{"formula": "MnCuRbBr₆", "sg": "C2", "xc": "r2SCAN+U+rVV10", "electron effective mass [m₀]": 2.70}
{"formula": "quadruple perovskite Sn₄Cu₃SrO₁₂", "xc": "r2SCAN", "electron effective mass [m₀]": 5.50}
{"formula": "C₉H₇FO₄", "sg": "P1̄", "xc": "r2SCAN+rVV10", "electron effective mass [m₀]": 5.50}
{"formula": "V₅MnO₁₂", "sg": "C2", "xc": "r2SCAN+U", "electron effective mass [m₀]": 5.30}